First-principles data

We ran N12-SX on filled beta-cristobalite-type CsN2Ta in Fd-3m and found that its conduction-band effective mass is 0.40 mₑ.